Calculated properties

We ran DFT (PBE) on BGa2N4Y [Pm] (on the lattice of ScGa2BN4) and found that its hole mass (harmonic mean over directions) is 1.268 m_e.